Computed values

formula  space group  system  method  remark  result
wurtzite AlN alloyed with In and Y at 16.7% and 16.7% of the cation sites, respectively  -  stress-free, Al$_{32}$In$_{8}$Y$_{8}$N$_{48}$ SQS supercell, one configuration  r2SCAN+rVV10  -  effective CN of Al 4.0; average bond length l$_{av}$ of Al 1.915 Å; effective CN of In 4.0; average bond length l$_{av}$ of In 2.142 Å; effective CN of Y 4.0; average bond length l$_{av}$ of Y 2.216 Å
dissociative attachment process e + GaHI → I⁻ + GaH in the gas phase  -  -  CCSD(T)//ωB97X-D3(BJ)  not checked against measurements  thermochemical onset at 0 K -1.34 eV
gas-phase dissociative electron attachment e⁻ + Ru(PhEt)(dmbd) → Ru(PhEt)⁻ + dmbd  -  PhEt: ethylbenzene, dmbd: 2,3-dimethylbutadiene  PBE0-D3(BJ)//ωB97X-D3(BJ)  not checked against measurements  thermochemical onset at 0 K 3.20 eV
the aqueous cleavage of the Si-N bond of Si(OH)3-NH2 (a cluster model of silicon nitride) by acid hydrolysis with H3O⁺  -  1 further explicit water, etchant at 1 mol/L, associative path  r2SCAN-D4/SMD//B3LYP-D4  this method missed its lab check; with so few waters the separated reactants lie too high, so the etchant seems too reactive  Gibbs free energy of the reactant complex relative to the separated reactants at 25 °C -30.2 kJ mol⁻¹; first transition-state free energy referenced to the reactants at infinite separation (silicon–oxygen bond formation, 25 °C) -20.1 kJ mol⁻¹; Gibbs free energy change for forming the intermediate adduct from the separated reactants at 25 °C -29.1 kJ mol⁻¹; Gibbs free energy of TS2 (Si–N bond cleavage with H transfer) relative to the separated reactants at 25 °C 5.8 kJ mol⁻¹; Gibbs energy ΔG of the post-reactive complex relative to the reactants at infinite separation (25 °C) -91.5 kJ mol⁻¹
gaseous InH2(NiPr2)  -  name: (diisopropylamido)dihydridoindium  binary-encounter-Bethe (BEB) theory on Hartree-Fock orbitals with an ωB97M-V threshold  not checked against measurements  Maxwellian EII rate coefficient at kT_e = 2 eV 7.4e-16 m³/s; Maxwellian EII rate coefficient at kT_e = 3 eV 4.9e-15 m³/s; Maxwellian EII rate coefficient at kT_e = 5 eV 3e-14 m³/s; Maxwellian EII rate coefficient at kT_e = 10 eV 1.5e-13 m³/s
Si$_{0.5}$Ge$_{0.5}$(100)-(2×1), with one H on each dimer atom, after replacing 4.9 H per nm² by Br  -  reaction H(surface) + 1/2 Br2(g) → Br(surface) + 1/2 H2(g), periodic surface cell, 1.23 nm² in area  HSE06//r2SCAN+rVV10  r2SCAN+rVV10 missed its lab check on metals; one random arrangement of the alloy  avg. reaction energy, zero to current coverage -1.19 eV
hydrogenated amorphous silicon carbonitride (SiCN:H) with 39% H (modelled as Si36N22C28H54)  -  one Ne atom, at one cell's bottleneck, in a ring of 13 Si, 10 C and 3 N atoms, centred 2 Å from the nearest atom of the undisturbed glass, closest contact Ne to H 2.12 Å  transition-state theory on r2SCAN+rVV10  not checked against measurements; the glass is a bond-switching model; uncertain by an order of magnitude or more; a real film may be far more permeable  log10 permeability coefficient (mol m⁻¹ s⁻¹ Pa⁻¹) for that cell at 25 °C, dilute gas -16.4; log10 permeability coefficient (mol m⁻¹ s⁻¹ Pa⁻¹) for that cell at 200 °C, dilute gas -15.3; log10 permeability coefficient (mol m⁻¹ s⁻¹ Pa⁻¹) for that cell at 400 °C, dilute gas -14.8
CF$_{3}$COOH on the 2×1 reconstructed Si(100) surface terminated by one Cl per dimer atom  -  adsorbed as the whole molecule, 0.85 per square nanometre  ωB97M-V//r2SCAN+rVV10  not checked against measurements; at best metastable, as a reacted form is lower in r2SCAN+rVV10  E$_{ad}$ (negative values indicate attraction to the surface) -0.30 eV
disilicon dinitride oxide (Si$_{2}$N$_{2}$O)  Cmc2$_{1}$, No. 36  complex formed by an Al dopant on a Si site and a N vacancy (Al$_{\mathrm{Si}}$–V$_{\mathrm{N}}$), charge -1, spin 1/2, about C1 symmetry, nucleus: Al with 1 O at 1.73 Å and 2 N at 1.85 to 1.86 Å, part of the defect, 2.69 Å from the atom with the most spin  HSE  -  ²⁷Al C$_{Q}$ 7.18 MHz; EFG asymmetry parameter η 0.55; net spin within the atom's Voronoi cell 0.098 electrons; s contribution to the site's PAW-sphere spin magnetisation -0.004 electrons; N$_{p}$↑ − N$_{p}$↓ in the atom's PAW sphere 0.008 electrons; atomic d spin population ρ$_{d}$ (PAW sphere) 0.019 electrons
anatase titania  -  complex formed by a Ti vacancy and H at an interstitial site (V$_{\mathrm{Ti}}$–H$_{\mathrm{i}}$), charge -3, atom: O with 1 H at 0.99 Å and 2 Ti at 1.97 Å, 1.0 Å from the defect  HSE06 ΔSCF on r2SCAN geometries  such values missed their lab check  O 1s BE shift vs. pristine crystal 0.67 eV
cyclo[C(CH2CH3)(SiI3)CHCHCHCH] adsorbed on Ni/Si-terminated NiSi(111)  -  -  optB88-vdW//rev-vdW-DF2  the same calculation in rev-vdW-DF2 missed its lab check on binding energies  harmonic free energy of adsorption at 10 Pa and 200 °C -0.19 eV; harmonic free energy of adsorption at 10 Pa and 300 °C 0.16 eV; harmonic free energy of adsorption at 10 Pa and 400 °C 0.51 eV
gaseous YCp2⁻  -  singlet, anion of: bis(cyclopentadienyl)yttrium  ωB97M-V//ωB97X-D3(BJ)  spin-contaminated  electronic energy difference (triplet minus singlet) 0.22 eV
copper(I) oxide (Cu$_{2}$O)  Pn$\bar{3}$m, No. 224  H dopant on an O site (H$_{\mathrm{O}}$)  DD-RSH-CAM  this charge state isn't settled  d$_{NN}$(H–Cu) at q = +1 1.67 Å; displacement of H from the lattice site in charge state +1 0.00 Å; d$_{NN}$(H–Cu) at q = 0 1.72 Å; displacement of H from the lattice site in charge state 0 1.26 Å; d$_{NN}$(H–Cu) at q = -1 1.80 Å; displacement of H from the lattice site in charge state -1 1.52 Å
gas-phase reaction BH2(iBu) → BH2 + iBu  -  -  r2SCAN-D4//PBE0-D3(BJ)  not checked against measurements  bond dissociation enthalpy, ΔH_298 402.6 kJ mol⁻¹
ferroelectric t-BaTiO$_{3}$(001) (P4mm) between (001)-oriented palladium plates with no voltage across them  -  17 cation planes thick, ending in TiO2, fcc Pd strained to fit the film, abrupt single-domain model  HSE06 band edges on the r2SCAN+rVV10 line-up  this method missed its lab check; carriers spilled into the film in r2SCAN+rVV10, so barriers and fields reflect a pinned band edge, not the interface  electron injection barrier at the electrode from which the polarization points away 0.80 eV; n-type Schottky barrier with polarisation pointing towards the interface 0.14 eV; Φ$_{p}$ (P pointing away from the interface) 2.52 eV; hole injection barrier at the electrode to which the polarization points 3.17 eV
Al2Sc  Fd-3m  -  RPBE  not checked against measurements  Schottky defect formation energy per formula unit, non-interacting defects 4.62 eV; exchange antisite (A$_{B}$ + B$_{A}$) formation energy, defects far apart 2.75 eV; Al Frenkel defect formation energy per pair, non-interacting limit 4.98 eV; Sc Frenkel defect formation energy per pair, non-interacting limit 7.01 eV
P21/c ZrO$_{2}$ co-doped with 12.5% Al and 6.25% Ti on the cation sublattice, charge-compensated by vacancies on 3.12% of O sites  -  stress-free, Zr$_{26}$Al$_{4}$Ti$_{2}$O$_{62}$ SQS supercell, one configuration  HSE  -  one third of the trace of the static dielectric tensor at fixed strain 19.9; lowest principal static dielectric constant at constant strain 16.5; intermediate principal value of the clamped static dielectric tensor 19.4; highest principal static k value at fixed strain 23.8
corundum (aluminum oxide)  -  complex formed by a N dopant on an O site and a N dopant on an O site (N$_{\mathrm{O}}$–N$_{\mathrm{O}}$), charge -1, spin 1/2, about C1 symmetry, nucleus: O with 4 Al at 1.86 to 1.99 Å, 2.74 Å from the atom with the most spin  HSE  -  N$_{p}$↑ − N$_{p}$↓ in the atom's PAW sphere 0.018 electrons
N_2O≡Si dangling bond near the Si(001)/Si$_{2}$N$_{2}$O interface  -  3.5 Å into the amorphous Si2N2O from interface 1, total charge 0, reaction: Si• + HCl → Si-Cl + H  r2SCAN+rVV10  one path at one site in one model; an end point may not be fully relaxed; more than one step, with one saddle converged; not checked against measurements  relative energy of the transition state (zero: separated neutral dangling bond and HCl gas molecule) 0.97 eV
RuTi  Pm$\bar{3}$m, No. 221  interstitial H (H$_{\mathrm{i}}$) diffusion  r2SCAN+rVV10 on rescaled r2SCAN geometries  not checked against measurements  classical energy barrier to three-dimensional migration (no ZPE) 0.36 eV; ZPE-corrected 3D migration barrier (ZPE from r2SCAN) 0.34 eV
elementary step NH$_{2}$(ads) + O(ads) → NH(ads) + OH(ads) on the Si-terminated (111) surface of NiSi$_{2}$  -  -  optB88-vdW//rev-vdW-DF2  the same calculation in rev-vdW-DF2 missed its lab check  E$_{a}$ relative to separately adsorbed reactants 0.32 eV
clean W(110)  -  reaction Ta(NMe2)5 → Ta(NMe2)4* + NMe2* (Ta(NMe2)5 = pentakis(dimethylamido)tantalum) at a full inhibitor layer of bis(dimethylamino)dimethylsilane (bound by SiMe2(NMe2)2 → SiC4H12N* + C2H6N*; 1.3 per nm²), 1.48 nm² of surface per supercell  r2SCAN+rVV10  not checked against measurements; a product has no bond to the surface, and might desorb; the inhibitors move aside, over an unknown barrier  final-state energy with products adsorbed, relative to reactants at infinite separation 0.40 eV
clean Cu(111)  -  reaction MoO2Cl* → MoO2* + Cl* (further dissociation; following MoO2Cl2 → MoO2Cl* + Cl*; the grafted Mo is bonded to three Cu of the surface), slab model with a 0.88 nm² lateral cell  rev-vdW-DF2//r2SCAN+rVV10  not checked against measurements  energy of reaction 0.87 eV
SiBr$_{2}$CH$_{3}$/HfSi(210) (Si termination, lattice parameters b < c < a)  -  -  r2SCAN+rVV10//rev-vdW-DF2  the same calculation in rev-vdW-DF2 missed its lab check  formation energy referenced to gas-phase CH$_{4}$, SiH$_{4}$, HBr and H$_{2}$ -3.40 eV